Q: What does r2SCAN+rVV10 with HSE06 band edges give for MgF2(110) covered by BP(110)?
A: The ΔEv (BP relative to MgF2) is 6.05 eV and the ΔEc (BP relative to MgF2) is -1.63 eV.

Task: estimate the r2SCAN+rVV10 result for an AgAlS2(103)/ZnSnF6(01-12) stack.
Answer: ideal work of separation 1.14 J/m², minimum distance across the interface d_min 1.73 angstrom and interface dipole 0.14 eV